Calculated properties

CrNi7 (space group Fm-3m), silver-on-nickel substitution (next to 12 Ni), site fraction 1/28 by DFT (PBEsol) -> substitution energy 1.01 eV